DFT results

The reaction Zr(CH3)* + F* + CH4(g) → Zr(CH3)2* + HF(g) at a top Zr atom (originally bonded to 6 F) on ZrF₄ (β polymorph), (-111) surface (cell area 1.80 nm²) was studied in r²SCAN+rVV10 (remark: not checked against measurements), where its reaction energy of the ligand's uptake equals 2.94 eV.